Simulation summary

1. AlAsGeSe [P3m1, trigonal]: RPA@r2SCAN formation energy per atom -0.50 eV/atom
2. SnSi4GeC4 [Cm, monoclinic]: PET-MAD-S 1.6 (machine-learned potential) formation energy per atom 0.16 eV/atom
3. LiGdPtGe2 [I-4m2, tetragonal]: r2SCAN meta-GGA formation energy per atom -0.87 eV/atom
4. Zr2PdSi2 [P4/mbm]: PET-OMat-S (machine-learned potential) formation energy per atom -0.93 eV/atom